1. a-InGaZnO (In:Ga:Zn = 2:1:3), O atom (bonded to 2 In and 2 Zn at 2.01 to 2.23 Å) (the lower in coupling of 2 such), defect-free, quenched sample 2: HSE06 on r2SCAN geometries (remark: such values missed their lab check; a learned potential made the glass) quadrupole coupling C_Q of ¹⁷O 2.76 MHz
2. bare ruthenium(0001), tetrakis(dimethylamido)hafnium adsorbed on a full inhibitor layer of butanoic acid (bound by nPrCOOH → C4H7O2* + ½ H2; 6.3 per nm²), less one molecule per cell,, 1.57 nm² cell: r2SCAN+rVV10 (remark: not checked against measurements) molecular adsorption energy (negative if bound) -0.61 eV
3. IrAl (space group Pm-3m), free-standing 0.75 nm thick (100) film, 5 atomic layers, both faces Al-terminated, 300 K, current along [011]: RPBE on rescaled r2SCAN geometries (remark: not checked against measurements) ballistic conductance per width (Fermi level shifted by -0.2 eV) 4.65 G₀/nm, ballistic conductance per width (Fermi level shifted by -0.1 eV) 4.46 G₀/nm, ballistic conductance per width (Fermi level shifted by +0.1 eV) 4.92 G₀/nm, ballistic conductance per width (Fermi level shifted by +0.2 eV) 6.54 G₀/nm
4. vacancy-compensated Ga-doped Pca2₁ Hf$_{0.5}$Zr$_{0.5}$O$_{2}$, Ga on 6.25% of cation sites and vacancies on 1.56% of O sites, clamped to the polar phase's (001) plane at -3% biaxial strain, in its own lowest orientation, one quasi-random Hf15Zr15Ga2O63 cell: HSE06 on r2SCAN+rVV10 geometries (remark: not checked against measurements) highest filled level relative to the polar Pca21 film's (aligned at the anions) -0.16 eV, lowest empty level relative to the polar Pca21 film's (aligned at the anions) -0.33 eV
5. the reaction CH3CH2OH* + F* → CH3CH2O* + HF* on Ir(111) precovered with 11.6 F per nm², 1.03 nm² cell: harmonic transition-state theory on r2SCAN+rVV10//rev-vdW-DF2 (remark: the same calculation in rev-vdW-DF2 missed its lab check on clean surfaces' barriers; only an estimate, as no saddle converged; may be too fast, as any rise to the separated fragments isn't counted) log10 of the forward rate constant in s⁻¹ (200 °C, per site at unit coverages) 10.6, log10 of the forward rate constant in s⁻¹ (300 °C, per site at unit coverages) 11.0, log10 of the forward rate constant in s⁻¹ (400 °C, per site at unit coverages) 11.4
6. amorphous HfO$_{2}$ on an amorphous InGaZn$_{4}$O$_{7}$ substrate, O atom (bonded to 2 Zn at 2.02 to 2.12 Å, 1 Hf at 2.10 Å and 1 In at 2.34 Å; 2.7 Å from the defect's centre; 1.0 Å into the amorphous InGaZn4O7 from the interface) at an O vacancy with added F (charge +1; 0.3 Å into the amorphous InGaZn4O7 from the interface) in a stack: PBEsol ΔSCF on HSE06 geometries (remark: atoms' shifts narrowly missed their lab check; one small model of the interface) core-level O 1s binding-energy shift (relative to the mean line inside the amorphous InGaZn4O7 without the defect) -0.53 eV, initial-state part of the O 1s shift (relative to the mean line inside the amorphous InGaZn4O7 without the defect) -0.46 eV, final-state (screening) part of the O 1s shift (relative to the mean line inside the amorphous InGaZn4O7 without the defect) -0.07 eV
7. dissociation of adsorbed SiH$_{3}$SiH$_{2}$SiH$_{2}$ into adsorbed SiH$_{2}$SiH$_{2}$ and SiH$_{3}$ on Si-terminated hexagonal MoSi$_{2}$(10$\bar{1}$1): rev-vdW-DF2 (remark: not checked against measurements; a bond is so stretched that an adsorbate may be little more than its pieces) reaction energy (each species adsorbed separately) -0.94 eV
8. hydroxylated (001) surface of monoclinic ZrO$_{2}$, bearing 7.5 bridging OH groups per square nanometre, reaction O-HfCl3* + H2O → O-HfCl2(OH)* + HCl (co-reactant's ligand exchange; following O-H* + HfCl4 → O-HfCl3* + HCl; the grafted Hf is bonded to two O and one OH of the surface), 1.07 nm² cell: transition-state theory on ωB97M-V//r2SCAN+rVV10 (remark: r2SCAN+rVV10 missed its lab check on barriers; a higher saddle may lie on the way; a lower path may exist; other bonds change too; the barrier may be largely the molecule's release from another site; the products lie above the transition state) log10 of the rate of crossing the barrier in s⁻¹ (from the gas at 1 Torr, per free site, 300 °C) 2.3, log10 of the rate of crossing the barrier in s⁻¹ (from the gas at 1 Torr, per free site, 400 °C) 2.1, log10 of the rate constant of crossing the barrier in s⁻¹ (from the adsorbed state, 100 °C) -1.4, log10 of the rate constant of crossing the barrier in s⁻¹ (from the adsorbed state, 200 °C) 1.4, log10 of the rate constant of crossing the barrier in s⁻¹ (from the adsorbed state, 300 °C) 3.3, log10 of the rate constant of crossing the barrier in s⁻¹ (from the adsorbed state, 400 °C) 4.6
9. gas-phase ligand exchange IrCp(CO)2 + AlH3 → IrH(CO)2 + AlH2Cp: transition-state theory with Eckart tunneling on r2SCAN-D4//ωB97X-D3(BJ) (remark: not checked against measurements; in ωB97M-V at 300 °C it's limited by the products' separation, so only an upper bound; one step's saddle wasn't found in DFT) log10 of the rate constant in cm³ molecule⁻¹ s⁻¹ (100 °C, high-pressure limit) -21.5, log10 of the rate constant in cm³ molecule⁻¹ s⁻¹ (200 °C, high-pressure limit) -18.4, log10 of the rate constant in cm³ molecule⁻¹ s⁻¹ (300 °C, high-pressure limit) -16.8, log10 of the rate constant in cm³ molecule⁻¹ s⁻¹ (400 °C, high-pressure limit) -16.1
10. CCHCHCHC(ads) → CCHCHCC(ads) + H(ads) on the Mo(110) surface: RPBE//rev-vdW-DF2 activation barrier from the adsorbed reactant 0.72 eV
11. InGaZnO$_{4}$ (amorphous, low density, 5.53 g/cm³), O atom (bonded to 1 Ga and 2 Zn; 3.62 Å from the defect) at an O vacancy holding two H (charge +2; as one H on metal and a hydroxyl; the missing O was bonded to 2 In and 2 Zn; nearest metals In at 1.9 Å, In at 2.1 Å, Zn at 2.4 Å, Zn at 3.1 Å and Ga at 3.6 Å): DFT (r2SCAN) (remark: such values missed their lab check; a learned potential made the glass; the sign means little, as η is near 1) quadrupole coupling C_Q of ¹⁷O -3.94 MHz, field-gradient asymmetry η 0.91
12. rutile TiO2, (101) film at -0.5% biaxial strain, space group P21/c, the ideal rutile cell's axes: DFT (PBEsol) (remark: not checked against measurements; its symmetry isn't settled) lattice constant a 4.581 Å, lattice constant b 4.570 Å, lattice constant c 2.942 Å, volume per formula unit 30.80 Å³, largest deviation of a cell angle from 90° 0.4 degrees
13. MgO (magnesium monoxide) (space group Fm$\bar{3}$m, No. 225), Sn-on-Mg substitution, charge +2: DFT (r2SCAN) Bader charge of O (mean over 6 atoms 2.1 Å from the defect's centre) -1.55 e, Bader charge of Mg (mean over 9 atoms 3.1 Å from the defect's centre) 1.67 e
14. SiMe3(NMe2) adsorbed on bare monoclinic HfO2(-111), coverage 0.76 per nm², intact: HSE06-D3//r2SCAN+rVV10 (remark: not checked against measurements) adsorption energy (negative if bound) -1.51 eV
15. gas-phase ligand-exchange reaction SnCl$_{4}$ + AlH(CH$_{3}$)$_{2}$ → SnHCl$_{3}$ + Al(CH$_{3}$)$_{2}$Cl: CCSD(T)//ωB97X-D3(BJ) (remark: not checked against measurements) reaction enthalpy at 298 K -101.7 kJ/mol
16. the third intermediate in the aqueous cleavage of the Hf-O bond of Hf(OH)3-OZr(OH)3 (a cluster model of doped or mixed HfO2) by HF2⁻, 3 further explicit waters, etchant at 1 mol/L, a path on which the metal first binds the new group; at this point: with the bond whole and a new group other than water on the metal: B3LYP-D4/C-PCM Hf-O distance (bond to the leaving group) 2.151 Å
17. amorphous In-Ga-Zn oxide (In:Ga:Zn = 1:3:2), O atom (of a hydroxyl; neighbours Zn at 1.91 Å (which has 5 O), In at 2.10 Å (5 O); H at 0.981 Å; 0.98 Å from the defect) at interstitial H (charge -1; as a hydroxyl; nearest metals Zn at 2.4 Å, In at 2.7 Å, Ga at 2.7 Å, Zn at 2.7 Å and In at 2.8 Å): LAK on r2SCAN geometries (remark: such values missed their lab check; a learned potential made the glass; metals trap two of the electrons, and in HSE06 such forms are almost never as stable as charge +1; includes a lasting rearrangement of the glass; the sign means little, as η is near 1) quadrupole coupling C_Q of ¹⁷O -5.69 MHz, field-gradient asymmetry η 0.97
18. zinc-blende GeSi, Be-on-Si substitution, ordered model, charge -2, no free-carrier scattering, 1e20 defects/cm³: r2SCAN + T-matrix and Boltzmann transport (remark: this method missed its lab check on dopants that give free carriers; the change in the bonds probably reaches beyond the atoms calculated; the real, disordered material conducts heat much less well) reduction of the lattice thermal conductivity at 300 K 24 %, added thermal resistivity at 300 K 2.4 m K/kW
19. bare TiN(100), MoO2Cl2 adsorbed on a full inhibitor layer of aniline (bound by aniline → C6H6N* + ½ H2; 4.5 per nm²), less one molecule per cell,, 1.78 nm² cell: optB88-vdW//r2SCAN+rVV10 (remark: not checked against measurements) molecular adsorption energy (negative if bound) -3.73 eV
20. aqueous reaction in which water splits the Si-N bond of SiH(NH$_{2}$)$_{2}$-NHSiH$_{3}$ (a molecular model of polysilazane or H-rich nitride), 3 further explicit waters, in pure water, associative path: ωB97M-V/SMD//B3LYP-D4 (remark: this method missed its lab check; in ωB97M-V/SMD it lies below a neighboring minimum, so is no barrier from that side) Gibbs energy of the third transition state relative to the separated reactants (H transfer, 25 °C) 19.9 kJ/mol
21. CuAu-I ordered InGaAs2 (space group P-4m2), Sb migration by the vacancy mechanism, an ordered alloy, path: the lowest for long-range travel, on As's site, paired with a vacancy of As, charge +1: DFT (PBEsol) (remark: a rival form or path lies close; not checked against measurements) lowest principal value of the saddle's elastic dipole less the ground state's orientation average (positive if it expands the crystal) -7.3 eV, middle principal value of the saddle's elastic dipole less the ground state's orientation average (positive if it expands the crystal) 1.1 eV, highest principal value of the saddle's elastic dipole less the ground state's orientation average (positive if it expands the crystal) 4.0 eV
22. H$_{3}$O⁺-mediated Si–N bond hydrolysis in Si(CH$_{3}$)$_{2}$(NH$_{2}$)–NHSiH$_{3}$ (SiCN cluster model) in aqueous solution, 3 further explicit waters, etchant at 1 mol/L, associative path: PBE0-D3(BJ)/SMD//B3LYP-D4 (remark: this method missed its lab check; the change with temperature is unreliable; ωB97M-V's Si-N barriers are far below those from measured etch rates) log10 of the Eyring rate per bond in s⁻¹ (80 °C, 1 mol/L of etchant) 5.4, log10 of the Eyring rate per bond in s⁻¹ (160 °C, 1 mol/L of etchant) 6.3
23. an adatom of Au on free-standing monolayer WS2 (2H) under 4% biaxial tension: rev-vdW-DF2 (remark: not checked against measurements) binding energy of the free neutral atom to the sheet (positive if bound) 0.85 eV
24. gas-phase ligand-exchange reaction Sn(CH$_{3}$)$_{4}$ + AlH$_{3}$ → SnH(CH$_{3}$)$_{3}$ + AlH$_{2}$(CH$_{3}$): PBE0-D3(BJ)//ωB97X-D3(BJ) (remark: not checked against measurements) reaction enthalpy at 298 K -20.8 kJ/mol